With BEEF-vdW on rescaled rev-vdW-DF2 geometries, we obtain for Zr replacing one Ni atom in the topmost atomic layer of the Ni-terminated (100) surface of δ-Ni2Si (axes b < a < c) (remark: the same calculation in rev-vdW-DF2 missed its lab check on pure metals) a segregation energy (from the like site 4.4 Å deep, negative if this site is favored) of -0.65 eV. Calculations on the S primary knock-on atom (PKA) in tungsten(IV) sulfide (2H polytype, bonded to 3 W, 150-atom cell at 0 K, at r2SCAN+rVV10's lattice, kicked along [-1 0.24 0.76 0.03], 38° from pointing at a bonded neighbour, on a line that passes 0.9 Å from the S atom 3.0 Å ahead, one trajectory after a recoil of 20.6 eV) with PBEsol on r²SCAN geometries (remark: not checked against measurements) yield an energy stored in the relaxed damage of 6.61 eV.